DFT results

SiGe$_{3}$ (11$\bar{2}$0) in R3m, slab thickness 4.0 Å, H-passivated | PET-MAD-S 1.6 (machine-learned potential) | surface energy referenced to the bulk and molecular H$_{2}$: 0.368 J/m^2
Ge2Sn in P-3m1, (11-20) surface, 6.3 Å film, hydrogen-capped | PET-OMAD-S (machine-learned potential) | surface energy referenced to the bulk and molecular H$_{2}$: 0.354 J/m^2
cubic diamond (C), (110) surface, slab thickness 6.3 Å, H-passivated | PET-OMat-S (machine-learned potential) | surface energy referenced to the bulk and molecular H$_{2}$: -0.993 J/m^2
3C-SiC in F-43m, (110) surface, 6.2 Å film, hydrogen-capped | PBE | surface energy referenced to the bulk and molecular H$_{2}$: -0.082 J/m^2
Ge-I (111), slab thickness 16.4 Å, H-passivated | PET-OMat-S (machine-learned potential) | surface energy referenced to the bulk and molecular H$_{2}$: 0.217 J/m^2
Ge2Si in C2/m, (100) surface, 11.9 Å film, hydrogen-capped | PBEsol | surface energy referenced to the bulk and molecular H$_{2}$: 0.285 J/m^2
hexagonal diamond Sn in P63/mmc, (0001) surface, 3.8 Å film, hydrogen-capped | PBEsol | surface energy referenced to the bulk and molecular H$_{2}$: 0.336 J/m^2
Si3GeSn2 in Imm2, (100) surface, 4.1 Å film, hydrogen-capped | PBE (remark: doubtful: it includes the strain energy of another functional's geometry) | surface energy referenced to the bulk and molecular H$_{2}$: 0.116 J/m^2
SnSi$_{2}$Ge$_{3}$ (010) in Imm2, slab thickness 18.2 Å, H-passivated | PET-OMAD-S (machine-learned potential) | surface energy referenced to the bulk and molecular H$_{2}$: 0.227 J/m^2
SiGe (11$\bar{2}$0) in P$\bar{3}$m1, slab thickness 9.9 Å, H-passivated | PBE | surface energy referenced to the bulk and molecular H$_{2}$: 0.224 J/m^2
GeSi$_{5}$ (100) in Imm2, slab thickness 5.8 Å, H-passivated | PBEsol | surface energy referenced to the bulk and molecular H$_{2}$: 0.206 J/m^2
SnSi$_{3}$ (11$\bar{2}$0) in P3m1, slab thickness 6.0 Å, H-passivated | r²SCAN | surface energy referenced to the bulk and molecular H$_{2}$: 0.128 J/m^2
SnGe (100) in Pmna, slab thickness 8.6 Å, H-passivated | r²SCAN | surface energy referenced to the bulk and molecular H$_{2}$: 0.331 J/m^2
Si-I (111), slab thickness 12.5 Å, H-passivated | PBEsol | surface energy referenced to the bulk and molecular H$_{2}$: 0.152 J/m^2
SiSn (001) in Pmma, slab thickness 12.1 Å, H-passivated | MACE-MPA-0 (machine-learned potential) | surface energy referenced to the bulk and molecular H$_{2}$: 0.874 J/m^2
GeSi$_{3}$ (010) in Imm2, slab thickness 6.4 Å, H-passivated | r²SCAN (remark: doubtful: it includes the strain energy of another functional's geometry) | surface energy referenced to the bulk and molecular H$_{2}$: 0.215 J/m^2